Calculations on nitrogen incorporated in place of oxygen in the amorphous InGaZnO4 network (charge +1, as N bonded to an O, with O bonded to Ga at 1.96 Å, In at 2.17 Å, Zn at 2.38 Å, and N bonded to Zn at 1.95 Å, In at 2.11 Å, In at 2.29 Å) with r2SCAN (remark: a learned potential made the glass; the holes would rather be in the valence band) yield an O–N distance of 1.546 angstrom, a harmonic wavenumber of the highest localised defect vibration (host immobilised) of 745 cm⁻¹, a QTAIM charge of that O atom of -0.93 e and a QTAIM charge of that N atom of -0.84 e.